DFT results

Within r²SCAN+U, a (001)-oriented surface of orthorhombic perovskite FeO3Tm (top layer 2 O, then O) (remark: 4f levels left out) is found to have a tensile surface stress averaged over directions of 2.5 N/m.